Computed values

NbRu [P4/mmm, #123] by PBEsol → density of states N(E) averaged over approximately E_F ± 0.2 eV 1.189 states/eV per atom, ⟨v_F⟩ 4.547 10⁵ m/s
TaVN2 [Cm] by PBE → density of states N(E) averaged over approximately E_F ± 0.2 eV 0.427 states/eV per atom
MoGeO4 [Cmmm, #65] by SCAN → density of states N(E) averaged over approximately E_F ± 0.2 eV 0.363 states/eV per atom
ordered In0.5Ga0.5As [R-3m, #166] by LAK → density of states N(E) averaged over approximately E_F ± 0.2 eV 0.516 states/eV per atom
Ni2AgInBi [P3m1, #156] by PBEsol → density of states N(E) averaged over approximately E_F ± 0.2 eV 0.358 states/eV per atom
TiVO4 [Cmmm, #65], uniaxially strained by +1% along [001], zero transverse strain by PBEsol → density of states N(E) averaged over approximately E_F ± 0.2 eV 0.495 states/eV per atom, degree of spin polarisation around E_F 98.76 %, highest spin magnetic moment among all atomic sites 0.743 μ_B, E_strain 1.517 meV/atom, longitudinal stress in uniaxial tension (+) or compression (−) 4.789 GPa
cubic perovskite SrIrO3 [Pm-3m] by r²SCAN → density of states N(E) averaged over approximately E_F ± 0.2 eV 0.746 states/eV per atom
ordered CoNiGe0.5Si1.5 [Pm, #6], biaxial ε_∥ = -0.5%, (001) plane by optB86b-vdW → density of states N(E) averaged over approximately E_F ± 0.2 eV 0.370 states/eV per atom, E_strain 0.609 meV/atom, mean in-plane stress σ_∥ (positive = tensile) -1.531 GPa